Simulation summary

## gaseous PdH2⁺, rearranged, cation of: palladium dihydride
ωB97M-V//ωB97X-D3(BJ) results
ground-state spin multiplicity: 2

## gaseous Mo(CO)4(CNMe)⁺, cation of: tetracarbonyl(methyl isocyanide)molybdenum
ωB97M-V//ωB97X-D3(BJ) results
ground-state spin multiplicity: 2